tetragonal Sr2Pd4InGe3 (P-4m2, #115) / r2SCAN / mean net atomic charge of Sr from Bader analysis: 1.42 e / mean net atomic charge of Pd from Bader analysis: -0.74 e / mean net atomic charge of In from Bader analysis: 0.36 e / mean net atomic charge of Ge from Bader analysis: -0.09 e